Within r²SCAN+rVV10, a bilayer of α-In2Se3-type In2Te3 (fourfold side down) on α-In2Se3-type In2Te3 (fourfold side up) with its upper layer shifted 5/12 of the cell's long diagonal from AcBbA AcCbA stacking (sites lettered from the bottom, anions in capitals, AcBbA BaAcB is at 1/3) (remark: not checked against measurements) is found to have an energy relative to AcBbA BaAcB stacking of 9.99 meV per unit cell and an interlayer separation measured between the facing planes of atoms of 3.469 Å.
Within HSE06-D3(BJ) on r²SCAN+rVV10 geometries, a bilayer of α-In2Se3-type Ga2Te3 (fourfold side down) on α-In2Se3-type Ga2Te3 (fourfold side up) in AcBbA AcCbA stacking (sites lettered from the bottom, anions in capitals) (remark: not checked against measurements; a layer's own planes slip at some shifts, so it may keep its form only by symmetry; sensitive to the layer spacing, which this method didn't relax) is found to have an energy relative to AcBbA BaAcB stacking of 150.70 meV per unit cell.